Calculated properties

compound  space group  system  functional  remark  result
pyrite-type RuS$_{2}$  -  neutral S on the Ru site (S$_{\mathrm{Ru}}$), Ru-rich limit, 24-atom supercell  PET-OMat-S (machine-learned potential)  -  defect formation enthalpy ΔH$_{f}$ 5.2 eV
SiSn  P3m1, trigonal  substitutional Bi impurity at the Sn site (Bi$_{\mathrm{Sn}}$) (site 1 of 3), substitution level 1/12  SevenNet-0 (machine-learned potential)  -  energy of substitution 0.7 eV
Sc$_{2}$InN$_{3}$  P$\bar{3}$m1, trigonal  neutral In vacancy (V$_{\mathrm{In}}$), 48-atom simulation cell  r2SCAN+rVV10  doubtful: the moment doesn't fit the electron count, so bands are partly filled on this k-mesh  M$_{tot}$ per cell 1.998 μB; maximum local spin moment 0.222 μB
diamond cubic Si(001)  -  d$_{slab}$ = 5.4 Å, hydrogen termination  HSE06@PBE  -  EA 3.1 eV
HfZrO$_{4}$  Pc, monoclinic  -  HSE06@PBE  -  calculated band gap 6.0 eV
Sn$_{2}$SSe(11$\bar{2}$0)  R$\bar{3}$m, rhombohedral  t$_{film}$ = 8.4 Å  HSE06  -  EA 3.6 eV
Li$_{7}$Mg  P$\bar{6}$m2, hexagonal  neutral Li vacancy (V$_{\mathrm{Li}}$) (site 3 of 3), 48-atom simulation cell  r²SCAN  -  N(E) within ~0.4 eV of E$_{F}$ 0.424 states/eV per atom
α-AlF$_{3}$  R$\bar{3}$c, rhombohedral  substitutional Ni impurity at the Al site (Ni$_{\mathrm{Al}}$), substitution level 1/8  GGA-PBEsol  -  M$_{tot}$ per cell 1 μB; maximum local spin moment 0.804 μB
AgAl$_{4}$  P$\bar{6}$m2, hexagonal  substitutional Pb impurity at the Ag site (Pb$_{\mathrm{Ag}}$), Pb doping level: 25%  GGA-PBE  -  N(E) within ~0.4 eV of E$_{F}$ 0.378 states/eV per atom
InGa$_{3}$Se$_{3}$S  P3m1, trigonal  substitutional Cl impurity at the Se site (Cl$_{\mathrm{Se}}$) (site 3 of 3), Cl doping level: 16.7%  PBE+D3(BJ)  -  average nearest-neighbor distance at the 3-coordinate dopant site 2.648 angstrom; ΔV/V (per-atom volumes) -1.816 %
Cd$_{2}$SSe  R$\bar{3}$m, rhombohedral  neutral Se vacancy (V$_{\mathrm{Se}}$), 28-atom simulation cell  GGA-PBE  -  N(E) within ~0.4 eV of E$_{F}$ 0.123 states/eV per atom
Ti$_{2}$CrN$_{3}$  P$\bar{3}$m1, trigonal  substitutional Sn impurity at the Ti site (Sn$_{\mathrm{Ti}}$), substitution level 1/8  GGA-PBEsol  -  energy of substitution 6.7 eV
IrCoNiAl$_{3}$  P4mm, tetragonal  neutral Co vacancy (V$_{\mathrm{Co}}$), 24-atom host supercell, chemical potentials taken from the elemental phases  PET-OMat-S (machine-learned potential)  -  defect formation enthalpy ΔH$_{f}$ 1.2 eV
Al$_{2}$GeSiO$_{7}$(010)  Cm, monoclinic  t$_{film}$ = 7.8 Å  GGA-PBEsol  -  EA 4.5 eV
rutile VO$_{2}$(100)  -  t$_{film}$ = 11.5 Å  GGA-PBE  -  surface energy per unit area 0.5 J/m^2
CrAlO$_{2}$Cl$_{2}$  Pmm2, orthorhombic  -  rVV10  -  a-axis length 3.191 angstrom; cell parameter along the b axis 3.792 angstrom; lattice parameter c 7.734 angstrom; ρ 3.227 g cm⁻³; mean nearest-neighbour (NN) spacing 2.078 angstrom; mean interatomic distance between chromium and its 4 nearest neighbouring atoms 2.010 angstrom
hexagonal Gd2O3  P-3m1  (0001) surface, 11.7 Å film  LDA+U  doubtful: it includes the strain energy of another functional's geometry  surface energy per unit area 1.1 J/m^2
Hg$_{2}$SiO$_{4}$  Fddd, orthorhombic  isolated sheet, 2-layer stack  PBE+D3(BJ)  doubtful  cleaving energy 0.7 J/m^2
TiW4  Fmmm  -  PET-MAD-S 1.6 (machine-learned potential)  -  incompressibility 202 GPa
Sb$_{4}$SeS$_{5}$  Cm, monoclinic  -  PET-OMAD-S (machine-learned potential)  doubtful: it includes the strain energy of another functional's geometry  formation energy referenced to the R$\bar{3}$m phases of Sb$_{2}$S$_{3}$ and Sb$_{2}$Se$_{3}$ -1.189 meV per atom
Ni$_{2}$HgPb  P$\bar{6}$m2, hexagonal  -  GGA-PBE  -  N(E) within ~0.4 eV of E$_{F}$ 0.584 states/eV per atom
LaYO$_{3}$(001)  C2/m, monoclinic  t$_{film}$ = 5.7 Å  MACE-MPA-0 (machine-learned potential)  -  surface energy per unit area 0.6 J/m^2
hexagonal La$_{2}$O$_{2}$S(11$\bar{2}$0)  -  t$_{film}$ = 4.1 Å  optB86b-vdW  -  EA 2.1 eV
MgZn$_{2}$S$_{2}$Se  P3m1, trigonal  biaxially strained by +1.5% in the ordered crystal's own (0001) plane  HSE06  -  calculated max. energy gap near E$_{F}$ 2.691 eV; calculated highest occupied to lowest unoccupied eigenvalue gap 2.691 eV